Calculated properties

Within rev-vdW-DF2//r²SCAN+rVV10, the reaction [C5H6O2]H* + Ru(EtCp)2 → [C5H6O2]Ru(EtCp)* + EtCpH (Ru(EtCp)2 = bis(ethylcyclopentadienyl)ruthenium) at a full inhibitor layer of acetylacetone (enol) (bound by Hacac → C5H7O2* + ½ H2; 2.5 per nm²), less one molecule per cell, on clean ruthenium (0001) surface (1.57 nm² cell) (remark: not checked against measurements) is found to have a ΔE_rxn (separated reactants → adsorbed products) of 0.45 eV and a ΔE_r for non-interacting reactants going to non-interacting products of -0.04 eV.
CH3C(CH3)NCCH* → CH3C(CH3)N* + CHC* on Co/Si-terminated CoSi(100) was studied in rev-vdW-DF2 (remark: not checked against measurements), where its reaction energy with each species adsorbed separately equals -0.25 eV.